{"compound": "SnSi5C6", "space_group": "Cm", "method": "GFN1-xTB (tight binding)", "calculated widest band gap in the vicinity of the Fermi level [eV]": 2.592, "calculated HOMO-LUMO energy gap ΔEHL [eV]": 2.592}
{"compound": "K2NaGaP2", "space_group": "C2/c", "method": "GGA-PBE", "a-axis length [angstrom]": 9.253, "unit-cell edge length b [angstrom]": 14.63, "cell length c [angstrom]": 6.435}
{"compound": "WMo2S3Se3", "space_group": "Cm", "method": "PBE+D3(BJ)", "a-axis length [angstrom]": 12.60, "unit-cell edge length b [angstrom]": 3.222, "cell length c [angstrom]": 9.705}
{"compound": "TiCo6Si6", "space_group": "P6/mmm", "method": "GGA-PBE", "density of states N(E) averaged over approximately EF ± 0.4 eV [states/eV per atom]": 0.678}
{"compound": "MgZnO2", "space_group": "Cm", "method": "GGA-PBEsol", "shortest interatomic distance [angstrom]": 1.962}
{"compound": "CdInAlO4", "space_group": "R3m", "system": "(11-20) slab, 5.0 Å film", "method": "PBE+D3", "remark": "doubtful: it includes the strain energy of another functional's geometry", "γ_surf [J m-2]": 1.3}
{"compound": "RuFe", "system": "(110) film, about 8 Å thick, with Ni for the outermost Ru", "method": "PBE+rVV10L", "WF [eV]": 4.7}
{"compound": "rock-salt lead selenide", "system": "neutral Pb self-interstitial, 32-atom cell, Pb-rich", "method": "AM05", "remark": "doubtful: it includes the strain energy of another functional's geometry", "formation energy E_f [eV]": 2.7}
{"compound": "Sn2GeSeTe2", "space_group": "P3m1", "system": "neutral Sn-on-Se antisite, 24-atom cell, from the pure elements", "method": "GGA-PBE", "remark": "doubtful: it includes the strain energy of another functional's geometry", "formation energy E_f [eV]": 1.5}
{"compound": "Ge3Si3N8", "space_group": "R3", "system": "neutral N vacancy (next to 2 Ge and 1 Si), 28-atom cell, from the pure elements", "method": "GGA-PBEsol", "remark": "doubtful", "formation energy E_f [eV]": 3.4}
{"compound": "BiSbS3", "space_group": "Cm", "method": "PET-OMAD-S+D3(BJ) (machine-learned potential)", "remark": "doubtful: the cell and its end members may not have kept one structure", "mixing energy relative to Sb2S3 and Bi2S3 in the C2/m structure [meV atom⁻¹]": 3.397}
{"compound": "MnP-type nickel monosilicide", "space_group": "Pnma", "system": "(001) slab, 11.0 Å film", "method": "GGA-PBEsol", "WF [eV]": 4.5, "experiment": "NiSi (Pnma): work function 4.84 eV"}